When the reaction SiH2* → Si* + H2(g) (elimination from an adsorbed fragment; the group's H leaves with one of its own H atoms) bridging the two atoms of one dimer (Si and Si) on otherwise clean silicon (001)-(2×1) surface (slab model with a 2.36 nm² lateral cell) is calculated with rev-vdW-DF2//r²SCAN+rVV10 (remark: not checked against measurements), the reaction energy (to the separated products) is 1.40 eV, the reaction energy (to the adsorbed products, before desorption) is 1.35 eV and the desorption energy of the gaseous product is 0.06 eV.
We ran RPBE//rev-vdW-DF2 on CHCHCHCHCCH* dissociation into CHCHCHCCH* and CH* on the Al-terminated θ-CuAl₂(001) surface (remark: not checked against measurements) and found that its reaction energy (each species adsorbed separately) is -0.15 eV.
When CCHCC* → CHC* + C2* on Si-terminated PtSi(011) (lattice parameters b < a < c) is calculated with RPBE//rev-vdW-DF2 (remark: not checked against measurements), the reaction energy (each species adsorbed separately) is 1.15 eV.
When *SiH₃OCH₃ → *CH₃O + *SiH₃ on the Si-terminated (10-12) facet of NbSi₂ is calculated with rev-vdW-DF2 (remark: not checked against measurements), the reaction energy (each species adsorbed separately) is -0.50 eV.
We ran optB88-vdW//r²SCAN+rVV10 on the reaction [C2F3O2]* + Mo(CO)6 → [C2F3O2]Mo(CO)5* + CO at a full inhibitor layer of CF3COOH (bound by CF3COOH + OH* → C2O2F3* + H2O; 3.4 per nm²), less one molecule per cell, on non-crystalline SiO₂ with 4.1 surface OH groups per square nanometer (1.45 nm² of surface per supercell) (remark: not checked against measurements; one patch of a glass that a learned potential made; the separated products may be too high; the slab has a lower form) and found that its reaction energy (from the separated reactants to the separated products) is 0.67 eV.
When the formation of CH₃* and C* from CH₃C* on the Ni-terminated (100) facet of δ-phase Ni₂Si (axis convention b < a < c) is calculated with optB88-vdW//rev-vdW-DF2 (remark: not checked against measurements), the reaction energy (each species adsorbed separately) is 0.75 eV.
We ran ωB97M-V//r²SCAN+rVV10 on the reaction O-[C3H9Si]* + Hf(NMe2)4 → O-Hf(NMe2)3* + [C3H9Si]NMe2 (Hf(NMe2)4 = tetrakis(dimethylamido)hafnium) at a full inhibitor layer of methoxytrimethylsilane (bound by SiMe3(OMe) + H* → SiC3H9* + CH4O; 2.5 per nm²) on non-crystalline HfO₂ with 6.7 surface OH groups per square nanometer (1.19 nm² of surface per supercell) (remark: not checked against measurements; one patch of a glass that a learned potential made; other bonds change too) and found that its reaction energy (from the separated reactants to the adsorbed products) is -0.49 eV and its reaction energy (from the separated reactants to the separated products) is -0.27 eV.
When the Langmuir–Hinshelwood step H₂* + F* → HF* + H* on the (110) surface of Mo precovered with 7.1 F per nm² (slab area 1.12 × 10⁻¹⁴ cm² per cell) is calculated with RPBE//rev-vdW-DF2 (remark: not checked against measurements; the layer rearranges into a higher form than its reference, and a lower one may exist; an adsorbed state may be short-lived), the reaction energy (each species adsorbed separately) is 0.24 eV.